Simulation summary

Calculations on the (010) surface of M'-YTaO4 (P2/c) (5.5 Å film) with PBE yield an ionization energy of 7.63 eV.
Calculations on trigonal Al₂NP (11-20) (P3m1) (6.9 Å thick layer) with PBEsol+D3 yield an ionization energy of 5.31 eV.
Calculations on a sheet of InGaS2 (P63mc) (3 layers) with HSE06@PBE (remark: doubtful) yield an ionization energy of 6.75 eV.
Calculations on a neutral Mg-on-I antisite defect (MgI) in a sheet of MgI₂ (magnesium diiodide) (cell size N_atoms = 36) with HSE06 yield an ionization energy of 4.15 eV.